DFT results

Crystal, System, Method, Remark, Energy relative to the wurtzite phase [meV per formula unit]
"cubic rocksalt (B1) AlN with magnesium and hafnium substituting 12.5% and 12.5% of the cations, respectively", "relaxed lattice parameters and positions (zero stress), one Al36Mg6Hf6N48 SQS, no configurational averaging", LDA, the same calculation in r2SCAN+rVV10 missed its lab check, 51.2
"cubic rocksalt (B1) AlN with lithium and hafnium substituting 4.17% and 8.33% of the cations, respectively", "relaxed lattice parameters and positions (zero stress), one Al42Hf4Li2N48 SQS, no configurational averaging", r2SCAN+rVV10, this method missed its lab check, 233.2